Mn<sub>2</sub>WAl [Fm-3m] by r²SCAN (remark: metallic, and in good metals electrons carry most of the heat) => ratio of bulk modulus to shear modulus 1.87, speed of sound (longitudinal) 5.24 km/s, transverse elastic wave velocity v<sub>t</sub> 2.93 km/s, average sound velocity 3.26 km/s, Debye temperature 400 K, minimum lattice thermal conductivity 1.0 W/(m·K)
YPt<sub>3</sub>P [P4mm] by r²SCAN => reflectivity (450 nm) 51 %, reflectivity (550 nm) 54 %, reflectivity (633 nm) 59 %, reflectivity (650 nm) 60 %
La<sub>8</sub>PdZn<sub>2</sub> [C2/m] by r²SCAN => interband contribution to ε<sub>2</sub> at 0.5 eV 86, interband contribution to ε<sub>2</sub> at 0.75 eV 65, interband contribution to ε<sub>2</sub> at 1 eV 51, interband contribution to ε<sub>2</sub> at 1.25 eV 43, interband contribution to ε<sub>2</sub> at 1.5 eV 36, interband contribution to ε<sub>2</sub> at 2 eV 23
tetragonal Sr<sub>8</sub>Fe<sub>8</sub>O<sub>23</sub> by r2SCAN+U (remark: metallic, and in good metals electrons carry most of the heat) => ratio of bulk modulus to shear modulus 1.78, speed of sound (longitudinal) 7.08 km/s, transverse elastic wave velocity v<sub>t</sub> 4.01 km/s, average sound velocity 4.46 km/s, Debye temperature 584 K, minimum lattice thermal conductivity 1.6 W/(m·K)
Sc<sub>10</sub>Sb<sub>3</sub>Te<sub>3</sub> [P-62m] by r²SCAN => total magnetic moment per atom 0.0 μB per atom
KNiRhF<sub>6</sub> [Imma] by r2SCAN+U => formation energy -2.3 eV/atom
Co2Zn2Ga [P4/mbm] by r²SCAN => volume 13 A^3/atom
RhSb<sub>3</sub>S<sub>8</sub> [R-3m] by r2SCAN+rVV10 => volume 22 A^3/atom
rutile-type vanadium difluoride by r2SCAN+U => elastic constant C<sub>11</sub> 116 GPa, elastic constant C<sub>12</sub> 103 GPa, elastic constant C<sub>13</sub> 89.2 GPa, elastic constant C<sub>33</sub> 170 GPa, elastic constant C<sub>44</sub> 29.4 GPa, elastic constant C<sub>66</sub> 98.5 GPa
VCrPt<sub>2</sub> [P4/mmm] by r²SCAN => formation energy -0.5 eV/atom
dicopper telluride [C2/m] by r2SCAN+rVV10 => compression modulus 41 GPa
PdPtSe<sub>4</sub> [C2/m] by r2SCAN+rVV10 => CIELAB lightness 80, a* -1, CIE b* -3, C*<sub>ab</sub> 3
K<sub>6</sub>PaO<sub>6</sub> [R-3] by r²SCAN => compression modulus 26 GPa
Yb<sub>2</sub>TeO<sub>6</sub> [P321] by r²SCAN => mean atoms-in-molecules (AIM) basin volume for Yb 12.5 Å³, mean atoms-in-molecules (AIM) basin volume for Te 8.3 Å³, mean atoms-in-molecules (AIM) basin volume for O 14.3 Å³
Ag6Au [R-3m] by r²SCAN => ħω_p (intraband, unscreened) 8.33 eV, smallest principal Drude plasma energy ħω_p 8.25 eV, plasmonic FOM (−Re ε/Im ε) at 633 nm 11, solar absorptance of an opaque sample 9 %, daylight transmittance of a 10 nm film 59 %, spectral extent of optical hyperbolicity 0.00 eV
Cu<sub>2</sub>TeCl<sub>6</sub> [R-3] by r2SCAN+rVV10 => number of electrons in occupied 3d states per Cu atom 9.8, Cu 3d-band center vs. VBM (occupied states) -0.75 eV, number of electrons in occupied 5s states per Te atom 1.9, Te 5s-band center vs. VBM (occupied states) -11.22 eV, number of electrons in occupied 5p states per Te atom 2.7, number of electrons in occupied 3p states per Cl atom 5.4